Relaxed structures from a DFT study of the gas-phase protolysis W(NH2)F5 + NH3 → W(NH2)2F4 + HF

They can include metastable forms and fragments. Learned potentials proposed many of the starting structures.

The reactants' complex (5 F, 5 H, 2 N and 1 W atoms, singlet), relaxed in ωB97X-D3(BJ):
13
pbc="F F F"
W 0.403 -0.205 0.007
F 1.441 1.312 0.573
F -1.428 -0.643 -0.382
F 0.493 0.528 -1.702
F -0.038 -0.396 1.807
F 2.189 -0.801 0.114
N 0.391 -2.071 -0.481
H 1.227 -2.636 -0.504
H -0.464 -2.546 -0.73
N -0.921 1.651 0.286
H -0.885 1.918 1.265
H -0.526 2.41 -0.262
H -1.882 1.478 0.009
